Computed values

PET-OMAD-S (machine-learned potential) gives Zr4CAs4 (#139) an E_f of -0.39 eV atom⁻¹.
DFT (PBE) predicts that ZrTa2C3 (#11) (remark: doubtful: it includes the strain energy of another functional's geometry) has an E_f of -0.81 eV atom⁻¹.